First-principles data

Y4NiPd3As4 (space group No. 6) by GGA-PBEsol (remark: doubtful: the cell and its end members may not have kept one structure) -> enthalpy of mixing ΔH_mix from the Pnma end members YPdAs and YNiAs 19.41 meV atom⁻¹